compound; space group; functional; result
VWMo4; Cmmm, No. 65; r2SCAN; "EFG V_zz (V) -0.36 ×10²¹ V/m²; η of the EFG at V 0.38; unsigned quadrupole coupling constant (QCC) of V 0.455 MHz; highest V NQR frequency 0.096 MHz; EFG V_zz (W) -0.90 ×10²¹ V/m²; η of the EFG at W 0.71"
Ba2Cu7(AsO4)6; P-1, No. 2; r2SCAN+U; "Curie temp. 21 K; mean-field estimate of the ordering temperature 41 K; Curie–Weiss temperature -30 K; spin-wave bandwidth 33 meV; spin-wave stiffness 159 meV Å²; exchange stiffness constant A_ex 0.13 pJ/m"
YCoZn2; Cmcm, No. 63; r2SCAN; K_0 78 GPa
CaMg2Al2; I4/mmm, No. 139; r2SCAN; "⟨q_Bader⟩(Ca) 1.38 e; ⟨q_Bader⟩(Mg) 1.34 e; ⟨q_Bader⟩(Al) -2.03 e"
AgAuIn2S4; I-42m; r2SCAN+rVV10; D_calc 5.74 g/cc
Nb15MoO41; C2, No. 5; r2SCAN; atomic volume 14.0 A^3/atom
La5IrGa2; Pbam, No. 55; r2SCAN; "⟨q_Bader⟩(La) 1.13 e; ⟨q_Bader⟩(Ir) -2.20 e; ⟨q_Bader⟩(Ga) -1.72 e"
Sr2AgZn; P21/m, No. 11; r2SCAN; "second-order elastic constant C11 37.4 GPa; second-order elastic constant C12 22.1 GPa; second-order elastic constant C13 18.2 GPa; second-order elastic constant C22 47.2 GPa; second-order elastic constant C23 23.3 GPa; second-order elastic constant C33 39.9 GPa"
NbMn2Pt3; P4/mmm, No. 123; r2SCAN; "size of the spin moment per niobium atom with spin-orbit interaction included 0.19 Bohr magnetons; size of the spin moment per manganese atom with spin-orbit interaction included 4.03 Bohr magnetons"
Ta2VSi6; C222; r2SCAN; "minimum Si–Si interatomic distance 2.49 angstrom; shortest V–Si bond length 2.51 angstrom; shortest Ta–Si bond length 2.59 angstrom"
Ti6TaPt5; P2/m, No. 10; r2SCAN; "⟨q_Bader⟩(Ti) 1.40 e; ⟨q_Bader⟩(Ta) -0.16 e; ⟨q_Bader⟩(Pt) -1.65 e"
La2Ir4Ga3Sb; P-4m2, No. 115; r2SCAN; "real permittivity ε′ at 633 nm -2.4; Im(ε) at 633 nm 18"
GdRu2Al10; Cmcm, No. 63; r2SCAN; g(E_F) 0.23 per eV per atom
PbPaF6; Fm-3m; HSE06; calculated VBM–CBM gap 3.53 eV
vanadium dibromide (VBr2); P-3m1, No. 164; r2SCAN+U+rVV10 shifted to the HSE06 gap; "long-wavelength limit of the optical refractive index n_∞ 1.97; ε_∞ 3.87; refractive index n (λ = 589 nm) 2.01; birefringence Δn at long wavelengths 0.066; Δn at 589 nm 0.076; ν_d 30"
Mn3OF5; Cm; r2SCAN+U; atomic volume 12.4 A^3/atom
Co5Mn3O16; Cm; r2SCAN+U; "shear modulus G 87.9 GPa; modulus of elasticity 222 GPa; Poisson's ratio 0.26; D_calc 5.15 g/cc; inverse volume compressibility 154 GPa; universal elastic anisotropy index 0.13"
NiCoTe4; C2/m, No. 12; r2SCAN+rVV10; "tellurium 5p occupation number per atom 4.2; occupied Te 5p band center relative to the Fermi level -3.51 eV"
BaRh6B4; P6/mmm; r2SCAN; "L* value 76; a* value 2; b* (CIELAB color) 9; CIELAB chroma C* 9"
NiS6F2; C2/m, No. 12; r2SCAN+rVV10; "mean-field estimate of the ordering temperature 47 K; Curie–Weiss temperature -47 K; spin-wave bandwidth 12 meV; largest spin-wave velocity 6.4 km s⁻¹"
BaZnF6; R-3m, No. 166; r2SCAN; "second-order elastic constant C11 89.7 GPa; second-order elastic constant C12 39.9 GPa; second-order elastic constant C13 30.1 GPa; second-order elastic constant C33 122 GPa; second-order elastic constant C44 13.7 GPa; second-order elastic constant C14 0.3 GPa"
CaLaMgNbO6; Cm, No. 8; r2SCAN; "oxygen 2p occupation number per atom 5.0; centroid of the occupied O 2p PDOS (E_VBM = 0) -1.69 eV"
dirhodium phosphide (Rh2P); Fm-3m, No. 225; r2SCAN; "real permittivity ε′ at 633 nm 0.33; Im(ε) at 633 nm 16"
PdAgAl2; P4/mmm, No. 123; r2SCAN; atomic volume 15.1 A^3/atom
Pd8Zn2In; Immm; r2SCAN; "imaginary dielectric function ε_2 (interband only) at 3 eV 11; imaginary dielectric function ε_2 (interband only) at 5 eV 4.8"
ZnIn2SnO6; R3, No. 146; r2SCAN; "second-order elastic constant C11 293 GPa; second-order elastic constant C12 152 GPa; second-order elastic constant C13 104 GPa; second-order elastic constant C33 221 GPa; second-order elastic constant C44 53.8 GPa; second-order elastic constant C14 15.7 GPa"
NASICON-type RbTi2(PO4)3; -; r2SCAN shifted to the HSE06 gap; "ordinary refractive index at 589 nm 1.86; refractive index for 589 nm light polarised parallel to the c-axis 1.90"
Cs2GaSb2; Pnma, No. 62; r2SCAN+rVV10; "⟨q_Bader⟩(Cs) 0.73 e; ⟨q_Bader⟩(Ga) 0.12 e; ⟨q_Bader⟩(Sb) -0.79 e"
BiPoBr; P3m1; r2SCAN+rVV10; "valence-band hole effective mass within the ab plane 0.58 m_e; effective hole mass along the crystallographic c axis 0.42 m_e"
La3GeTe2; Immm, No. 71; r2SCAN+rVV10; "second-order elastic constant C11 102 GPa; second-order elastic constant C12 14.8 GPa; second-order elastic constant C13 59.6 GPa; second-order elastic constant C22 154 GPa; second-order elastic constant C23 16.7 GPa; second-order elastic constant C33 97.7 GPa"
Cu4O(PO4)2; P-1, No. 2; r2SCAN+U; ΔH_f -1.64 eV per atom
GaCr3VTe8; R3m, No. 160; r2SCAN+rVV10; "unsigned quadrupole coupling constant (QCC) of Cr 2.45 MHz; highest Cr NQR frequency 1.32 MHz; EFG V_zz (V) 1.38 ×10²¹ V/m²; η of the EFG at V 0.00; unsigned quadrupole coupling constant (QCC) of V 1.73 MHz; highest V NQR frequency 0.371 MHz"